First-principles data

According to rev-vdW-DF2, the reaction Cu(hfac)(vtms)* → Cu(vtms)* + hfac* on Al-terminated θ-CuAl2(001) precovered with 1.6 hfac per nm² (1.83 nm² cell, hfac: hexafluoroacetylacetonate, vtms: vinyltrimethylsilane, SiC5H12) (remark: the layer rearranges into a higher form than its reference, and a lower one may exist) has a Cu-O distance in the transition state (breaking bond) of 2.44 Å, a magnitude of the transition state's imaginary frequency (rigid slab) of 46 cm-1, a net Bader charge on the adsorbate in the transition state of -2.29 e and a zero-point correction to the forward barrier of -0.02 eV.